Computed values

rev-vdW-DF2 on r2SCAN+rVV10 geometries gives one Hf atom on free-standing monolayer 1T-HfS2 with two S vacancies, one in each face and as close as they can be (remark: not checked against measurements; assumes that the spin changes freely; a site away from the opening is lower) a penetration barrier through the sheet from the most stable site of 1.79 eV.
hybrid DFT (HSE06) gives Ir_Al in alpha-Al2O3 (charge +1, spin 1/2, about C3 symmetry, nucleus: Ir with 6 O at 1.97 to 1.99 Å, part of the defect and with the most spin) an atomic spin population (Voronoi partitioning) of 0.717 electrons, a s contribution to the site's PAW-sphere spin magnetisation of 0.045 electrons, a l = 1 component of the spin population in the atom's PAW sphere of 0.006 electrons, a d-orbital spin population in the atom's PAW sphere of 0.715 electrons and a f component of the site's PAW-sphere spin magnetisation of 0.001 electrons.
LAK on r2SCAN geometries gives an O atom (bonded to 3 Zn; to 1 Ga and 2 Zn without the defect; 1.46 Å from the defect) at interstitial H (charge -1; as a hydroxyl; nearest metals Ga at 2.4 Å, Zn at 2.5 Å, Zn at 2.5 Å, Zn at 2.7 Å and Zn at 2.7 Å) in amorphous Ga-Zn mixed oxide with a molar Ga-to-Zn ratio of 1:2 (remark: such values missed their lab check; a learned potential made the glass; metals trap two of the electrons, and in HSE06 such forms are almost never as stable as charge +1; includes a lasting rearrangement of the glass) a ¹⁷O C_Q of -2.96 MHz.
PBEsol on rescaled r2SCAN geometries predicts that P trapped at a vacancy in Pd (Fm-3m) (P next to 8 Pd, including the vacancy's formation, P taken from PH3 with release of H2) (remark: not checked against measurements; run without spin, though r2SCAN would give the crystal moments) has a dissolution energy neglecting zero-point vibrations of -1.23 eV and a ΔE_sol (with r2SCAN ZPE correction) of -1.43 eV.
r2SCAN+rVV10 predicts that antipolar orthorhombic (Pbca) ZrO2 with V on 6.25% of the cation sites and N on 3.12% of the anion sites (stress-free, one quasi-random Zr30V2O62N2 cell) has an effective coordination number of nitrogen of 1.0 and a mean bond length of nitrogen atoms of 1.622 angstrom.
RPBE//rev-vdW-DF2 predicts that SiF2 bound to the Si-terminated (210) face of HfSi (unit cell with b < c < a) (remark: the same calculation in rev-vdW-DF2 missed its lab check on binding energies) has a ΔG_ads (harmonic approximation, 200 °C, 10 Pa) of -0.06 eV, a ΔG_ads (harmonic approximation, 300 °C, 10 Pa) of 0.20 eV and a ΔG_ads (harmonic approximation, 400 °C, 10 Pa) of 0.45 eV.
DD-r2SCAN gives Sc_La in hexagonal La2O3 (spin magnetic moments of 1 and 0 μB in charge states +1 and 0, respectively) (remark: such values missed their lab check) a vertical luminescence energy for conduction-band electron capture, initial defect charge +1 of 3.79 eV and a vertical photoionization energy for electron emission from charge state 0 of 5.95 eV.
r2SCAN+rVV10 gives a W atom (in Cl2OW; bonded to O and 2 Cl, and to 3 Si and 3 Co of the surface) of reacted WOCl4 (split into Cl2OW (on Co and Si), Cl (on Si) and Cl (on Co and Si)) on (111)-oriented CoSi2 with a bare surface ending in the atomic planes Si, Co, Si (adsorbed at a surface density of 0.91 × 10¹⁴ per cm²) (remark: other products may be lower) a d(W–O) of 2.01 angstrom, a minimum W–Cl bond length of 2.30 angstrom, a longest W-Cl bond distance of 2.62 angstrom, a distance from W to the nearest surface Si atom of 2.44 angstrom, a longest adsorbate–surface W–Si bond of 2.49 angstrom and a distance from W to the nearest surface Co atom of 2.58 angstrom.
r2SCAN+rVV10 gives molybdenum (100) surface, bare before adsorption, with 2.5 × 10¹⁴ H atoms/cm² adsorbed (A = 0.79 nm² per surface cell) (remark: r2SCAN+rVV10's magnetism here may be an artefact) a back bonds broken per computational cell of 0.
rev-vdW-DF2 gives AlH3I on aluminum-terminated D0₂₃-structured ZrAl3(110) a net atoms-in-molecules (AIM) charge of the adsorbate of -1.77 e, a Δφ on adsorption at 1.47 nm² per adsorbate of 0.25 eV and a top harmonic vibrational frequency of the adsorbed species of 1336 cm-1.
r2SCAN with semicore states predicts that a Ga atom (bonded to 5 O at 1.85 to 2.02 Å) in amorphous In-Ga-Zn-O (In:Ga:Zn = 2:3:1) (defect-free quenched configuration #8) (remark: such values missed their lab check; a learned potential made the glass) has a gallium-71 quadrupolar coupling C_Q of -15.0 MHz.
r2SCAN ΔSCF on r2SCAN+rVV10 geometries gives a Ti atom (in Br3Ti; bonded to 3 Br, and to O and 2 Ru of the surface) of reacted TiBr4 (split into Br3Ti (on O and Ru) and Br (on Ru)) on Ru(0001), with a quarter layer of O in hcp hollows (2×2) (coverage 0.99 per nm²) (remark: its lab check passed, but had no case like this; its calibration, in a metal, may not carry over; other products may be lower; less sure for a transition metal in a compound) a Ti 2p3/2 binding energy (referenced to the Fermi level, calibrated to one measured line) of 455.16 eV.
r2SCAN + harmonic transition-state theory gives He interstitial migration in RhSi (Pnma, orthorhombic) (He kicks out Si and occupies its site en route, parallel to [010], the direction of fastest transport) (remark: not checked against measurements) a log10 diffusivity (m²/s, T = 100 °C) of -18.1, a log10 diffusivity (m²/s, T = 400 °C) of -12.7, a log10 diffusivity (m²/s, T = 800 °C) of -10.1, an apparent activation energy of the diffusion coefficient at 400 °C of 0.91 eV and a base-10 logarithm of the Arrhenius prefactor for diffusion in m²/s at 400 °C of -5.9.
optB88-vdW//rev-vdW-DF2 gives the surface reaction Si2H6* → SiH3SiH2* + H* on the silicon-terminated (111) face of C54-phase TiSi2 at an initial CH3 coverage of 10.3 per nm² (lateral cell area: 1.36 nm²) (remark: the same calculation in rev-vdW-DF2 missed its lab check on clean surfaces' barriers; the layer has a lower arrangement that the search missed; the surface itself rearranges; counts from the reactant's rearranged layer; may include a further rebuilding of the surface; the barrier may be too low, as DFT didn't follow the whole path) a TS energy vs. gas-phase reactant of 1.86 eV.
hybrid DFT (HSE06) predicts that the (Sc_Si–P_C) defect complex in 4H-SiC (P6_3mc, hexagonal) (on the quasi-cubic site of C and the quasi-cubic site of Si, net spin 1 μB at charge +1 and 0 μB at charge 0) (remark: such energies were too low in their lab check) has a vertical luminescence energy for conduction-band electron capture, initial defect charge +1 of 2.43 eV and a vertical excitation energy from the VBM to the defect level, initial charge state +1 of 0.71 eV.
PBEsol on HSE06 geometries predicts that the (P_Si–B_Si) defect complex in HfSiO4 (I4_1/amd, tetragonal) (charge -1, spin 1/2, about C1 symmetry, nucleus: P with 4 O at 1.60 to 1.68 Å, part of the defect and with the most spin) (remark: this charge is never the stable one; the isotropic part lacks core polarization; in a test radical the isotropic part was over 25% off the all-electron value) has an isotropic hfcc a(³¹P) of 2741 MHz and a ³¹P dipolar HFC A_dip (A∥ = A_iso + 2A_dip) of 112 MHz.
DFT (r2SCAN) predicts that InAs (F-43m, cubic) (uniaxial deformation normal to the (111) planes, Poisson effect suppressed) has a tension-positive in-plane direct stress along [1-10] at the highest stress reached of 2.15 GPa, a normal stress along the in-plane direction transverse to [1-10] at the highest stress (tensile positive, compressive negative) of 2.15 GPa, a min. In-As distance at max. stress (neighbors defined at zero strain) of 2.7 angstrom and a longest In-As distance at maximum stress among pairs that are neighbours in the undeformed lattice of 3.02 angstrom.
r2SCAN on HSE06 geometries gives Pb_Si in β-Si3N4 (charge -1, spin 1/2, about Cs symmetry, nucleus: N with 2 Si at 1.66 Å and 1 Pb at 2.12 Å, 2.12 Å from the atom with the most spin) (remark: this charge is never the stable one; in a test radical the isotropic part was over 25% off the all-electron value) an isotropic part of the nitrogen-14 hyperfine tensor of 55.3 MHz and an axial part b of the ¹⁴N hyperfine interaction (A∥ = a_iso + 2b) of 5.70 MHz.
HISS predicts that a C vacancy near the SiO2/4H-SiC(1-100) interface (in 4H-SiC, 1.2 Å from interface 2, site coordinated by 4 Si) (remark: one site in one model; a metastable level in HSE06; not converged with the cell's size; the same calculation in HSE06 missed its lab check) has a +2/+1 trap level above the valence band edge of 4H-SiC of 1.45 eV.
PBEsol ΔSCF on r2SCAN+rVV10 geometries predicts that a surface O atom (bonded to H and Hf, and to S of the adsorbate; accepting an H bond from O; 0.1 Å above the adsorbate-free surface's top heavy atom) beside intact adsorbed SF4 on hydroxyl-covered monoclinic HfO2(-111) with OH densities of 2.3 nm⁻² (terminal) and 2.3 nm⁻² (bridging) (adsorbed at a surface density of 0.76 × 10¹⁴ per cm²) (remark: its lab check passed, but had no case like this; partly dissociated, with a bond stretched by over 18%; at best metastable, as a reacted form is lower) has an O 1s core-level binding energy (CLBE, from the surface's pre-adsorption vacuum level, aligned to one measured peak) of 537.23 eV and an O 1s BE shift from the substrate signal of 1.88 eV.
DFT (r2SCAN) gives Al on Y's site next to N on O's site in cubic Y2O3 (Ia-3) (charge +2, C1 symmetry, atom: the defect's N, with 1 O, 1 Al and 1 Y as neighbours) an on-site force constant along the stiffest axis (all other atoms fixed) of 26.4 eV/Å², a middle eigenvalue of the on-site force-constant matrix with all other atoms held fixed of 18.5 eV/Å² and an on-site force constant along the softest direction (all other atoms fixed) of 4.47 eV/Å².
LAK on r2SCAN geometries gives a Zn atom (neighbours O at 2.08, 2.09, 2.10 and 2.20 Å; H at 1.70 Å; nearest metal Zn at 2.82 Å; 1.7 Å from the defect) at interstitial H (charge -1; as H on metal; nearest metals Zn at 1.7 Å, Zn at 1.8 Å, Zn at 2.8 Å, Zn at 3.1 Å and In at 3.5 Å) in amorphous In-Zn mixed oxide with a molar In-to-Zn ratio of 1:1 (remark: such values missed their lab check; a learned potential made the glass; usually not the lowest form at this charge) a ⁶⁷Zn C_Q of 9.4 MHz and an EFG asymmetry parameter η of 0.48.
DFT (r2SCAN) gives an O atom (bonded to 3 Ga; 2.28 Å from the defect) at interstitial H (charge -1; as H on metal; nearest metals In at 1.8 Å, In at 1.9 Å, Ga at 2.6 Å, Ga at 3.0 Å and Ga at 3.1 Å) in amorphous In-Ga mixed oxide with a molar In-to-Ga ratio of 1:2 (remark: not checked against measurements; a learned potential made the glass; usually not the lowest form at this charge; includes a lasting rearrangement of the glass; without the cell's charged background, about 0.2 eV higher per unit of positive charge; with the core hole its sign may differ) an O 1s XPS binding energy shift (initial-state approximation) referenced to the mean of all O sites in the defect-free film of 0.22 eV and an O 1s BE shift (initial state only, same atom, defective minus pristine) of -0.33 eV.
HISS gives the (Va_Si–P_Si) defect complex in quartz (SiO2) (P3_221, trigonal) (spin magnetic moments of 0 and 1 μB in charge states -1 and -2, respectively) (remark: a lower electronic state was found; one charge is never the lowest (negative U); one vibration describes it poorly; from an extrapolated curve; such barriers missed their lab check, and real ones can be far lower) an Eb (Marcus), electron capture, q = -1 of 0.16 eV.
r2SCAN+rVV10 gives an isolated slab of 10 cation layers cleaved from bulk rutile TiO2 (P42/mnm) along the (001) plane (2×2 in-plane cell, uptake of 8 HF per face per 84 Å²) (remark: not checked against measurements; sensitive to the arrangement of H) a CN_eff (cation layer 7 from the higher-E_vac side) of 6.0, a CN_eff (cation layer 8 from the higher-E_vac side) of 5.9, a CN_eff (cation layer 9 from the higher-E_vac side) of 5.8 and a CN_eff (cation layer 10 from the higher-E_vac side) of 5.3.
hybrid DFT (HSE06) predicts that a near-interface H interstitial at coherently strained Al0.5Ga0.5N on GaN(0001) (2.7 Å into GaN, measured from its Ga-face (0001) junction with Al0.5Ga0.5N (interface 1), N coordination 1 at defect charge +1, Ga coordination 3 at defect charge -1) (remark: one site in one model; this method missed its lab check) has an a_iso (1H, atom with the most spin, q = 0) of 1200.5 MHz.
DFT-PBEsol predicts that holmium-doped ZrO2, monoclinic P21/c polymorph, 12.5% cation-site substitution, 3.12% of O sites vacant as compensation (relaxed lattice parameters and positions (zero stress), one Zr28Ho4O62 SQS, no configurational averaging) has a one third of the trace of the static dielectric tensor at fixed strain of 20.2, a smallest eigenvalue of the static εr tensor at zero strain change of 17.4, an intermediate principal component of the static permittivity tensor (clamped) of 20.7 and a maximum principal value of the clamped static dielectric tensor (constant strain) of 22.5.
hybrid DFT (HSE06) gives the (P_N–Mn_Ga) defect complex in GaN (charge 0, spin 2, about C3v symmetry, nucleus: Mn with 3 N at 1.99 Å and 1 P at 2.24 Å, part of the defect and with the most spin) an atomic spin population (Voronoi partitioning) of 3.924 electrons, a s contribution to the site's PAW-sphere spin magnetisation of 0.028 electrons, a l = 1 component of the spin population in the atom's PAW sphere of 0.055 electrons and a d-orbital spin population in the atom's PAW sphere of 3.740 electrons.
r2SCAN+rVV10 on rescaled r2SCAN geometries gives C trapped at a vacancy of Si in Ti5Si3 (P63/mcm) (C next to 6 Ti) (remark: not checked against measurements) an interstitial C–vacancy binding energy without zero-point correction (positive = attractive) of 0.27 eV and a trapping energy of interstitial carbon at the vacancy (positive if trapping is favourable, including r2SCAN zero-point energy) of 0.28 eV.
HSE06 on r2SCAN geometries gives an O atom (bonded to 1 In and 3 Zn; 2.67 Å from the defect) at an O vacancy holding two H (charge 0; as two H on metals; the missing O was bonded to 1 In and 3 Zn; nearest metals Zn at 1.9 Å, Zn at 2.0 Å, In at 2.1 Å, Zn at 2.7 Å and Zn at 2.9 Å) in amorphous In-Zn oxide (In:Zn = 1:2) (remark: such values missed their lab check; a learned potential made the glass) a ¹⁷O C_Q of -2.46 MHz.
RPBE//r2SCAN+rVV10 gives the reaction GeH3SiH3(g) → GeH2SiH3* + H* (dissociative adsorption) at neighbouring atoms of two dimers in one row (bare Si and bare Si) on otherwise H-passivated Si(001)-2×1 surface (lateral cell area of 2.36 nm²) (remark: r2SCAN+rVV10 missed its lab check on barriers) an Ea (relative to the adsorbed state) of -0.09 eV, a TS energy vs. separated reactants of 0.01 eV, a reverse barrier of 2.08 eV and an overall barrier height, largest energy difference between any state and a later, higher one of 0.10 eV.
B3LYP-D4/C-PCM predicts that the first transition state for aqueous cleavage of the Ti-O bond in Ti(OH)F2-OTi(OH)3, a cluster model of TiO2, by H2O2 with its O-O bond intact (3 further explicit waters, etchant at 1 mol/L, a path on which the metal first binds the new group; at this point: Ti-O forms) has a d(Ti–O) for the bond to the leaving group of 1.884 angstrom, a magnitude of the unstable-mode frequency of 68 cm-1, a bond-forming Ti–O distance of 3.161 angstrom and a bond angle between the attacking and departing groups of 74 deg.